First-principles data

formula; system; theory; remark; energy barrier for migration along [-101] of the pair formed by Zr on a Cu site and a Cu vacancy [eV]; energy barrier for migration along [1-21] of the pair formed by Zr on a Cu site and a Cu vacancy [eV]
Zr diffusion along the coincidence-site-lattice interface between Cu(111) and Ru(0001); 13:12 interface supercell, azimuthal rotation 16.1°, misfit strain of -2.7% and -2.7% taken up by Ru; RPBE; "the same calculation in r2SCAN missed its lab check; an idealized interface"; 0.86; 0.86